Computed values

Calculations on an As dopant on an O site (As_O) in wurtzite ZnO (charge +1, spin 1, about C1 symmetry, nucleus: O with 4 Zn at 1.92 to 1.99 Å, 3.34 Å from the atom with the most spin) with HSE06 yield an a_iso(¹⁷O) of -9.90 MHz, a ¹⁷O dipolar hyperfine coupling T (A∥ = a_iso + 2T) of -4.98 MHz, a ¹⁷O quadrupolar coupling constant CQ of -0.86 MHz, an EFG asymmetry parameter η of 0.40, a spin density integrated over the atom's Voronoi cell of 0.058 electrons and a s-orbital spin population in the atom's PAW sphere of 0.003 electrons.
With DD-PBE0 on HSE06 geometries, we obtain for La on Zr's site in monoclinic ZrO2 [P21/c] (charge +2, spin 3/2, about C1 symmetry, nucleus: O with 3 Zr at 2.09 to 2.27 Å and 1 O at 2.31 Å, 5.33 Å from the atom with the most spin) (remark: a lower, rearranged state exists) an a_iso(¹⁷O) of -16.8 MHz, a ¹⁷O dipolar hyperfine coupling T (A∥ = a_iso + 2T) of -22.3 MHz, a ¹⁷O quadrupolar coupling constant CQ of -6.99 MHz and a spin density integrated over the atom's Voronoi cell of 0.424 electrons.